Calculated properties

compound  case  theory  remark  result
Si(100)-(2×1), with one F on each dimer atom  etch step (*O)2(*SiF)SiF + HF(g) → (*O)(*SiF)SiF2 + *OH (HF breaking the Si-O back bond; O inserted in two of its back bonds), 1.18 nm² cell  transition-state theory on rev-vdW-DF2//r²SCAN+rVV10  r2SCAN+rVV10 missed its lab check on barriers  log10 of the reaction rate per free site in s⁻¹ from the gas phase at 1 Torr and 25 °C -4.4; log10 of the reaction rate per free site in s⁻¹ from the gas phase at 1 Torr and 250 °C -1.4; log10 of the reaction rate per free site in s⁻¹ from the gas phase at 1 Torr and 600 °C 0.2; log10 of the rate constant in s⁻¹ for reaction from the adsorbed state at 25 °C 0.8; log10 of the rate constant in s⁻¹ for reaction from the adsorbed state at 250 °C 5.6; log10 of the rate constant in s⁻¹ for reaction from the adsorbed state at 600 °C 8.1
α-cristobalite SiO2(101) with 4.9 single silanols per nm²  reaction O-MoOCl3* + H2S → O-MoOCl2(SH)* + HCl (co-reactant's ligand exchange; following O-H* + MoOCl4 → O-MoOCl3* + HCl; the grafted Mo is bonded to one O of the surface), 1.63 nm² cell  transition-state theory on ωB97M-V//r²SCAN+rVV10  r2SCAN+rVV10 missed its lab check on barriers; the products lie above the transition state  log10 of the reaction rate per free site in s⁻¹ from the gas at 1 Torr and 100 °C -2.2; log10 of the reaction rate per free site in s⁻¹ from the gas at 1 Torr and 200 °C -1.4; log10 of the reaction rate per free site in s⁻¹ from the gas at 1 Torr and 300 °C -0.9; log10 of the reaction rate per free site in s⁻¹ from the gas at 1 Torr and 400 °C -0.5; log10 of the rate constant in s⁻¹ from the adsorbed state at 100 °C 3.9; log10 of the rate constant in s⁻¹ from the adsorbed state at 200 °C 5.6